Calculated properties

With PBEsol on HSE06 geometries, we obtain for C on O's site next to Hf on Zr's site in monoclinic ZrO2 in P21/c (charge -1, spin 1/2, on the O site with 4 Zr at a mean 2.21 Å, about C1 symmetry, nucleus: Zr with 6 O at 2.06 to 2.33 Å and 1 C at 2.19 Å, 2.19 Å from the atom with the most spin) (remark: this charge is never the stable one; the isotropic part lacks core polarization) a ⁹¹Zr dipolar hyperfine term T (A∥ = a_iso + 2T) of -6.90 MHz.
With r²SCAN on HSE06 geometries, we obtain for N_{O}-N_{O} in zircon-type O4SiZr (charge -1, spin 1/2, about C1 symmetry, nucleus: Zr with 2 N at 2.04 to 2.26 Å and 6 O at 2.17 to 2.38 Å, 2.26 Å from the atom with the most spin) (remark: this charge is never the stable one; the isotropic part lacks core polarization; in a test radical the isotropic part was over 25% off the all-electron value) a ⁹¹Zr dipolar hyperfine term T (A∥ = a_iso + 2T) of 0.53 MHz.